1. double perovskite LiLa2NbO6: the study of doping limits (r2SCAN, against HSE06's band edges) p-type Fermi-level pinning energy above the valence-band maximum 1.76 eV, depth of the n-type pinning level below the bottom of the conduction band 0.76 eV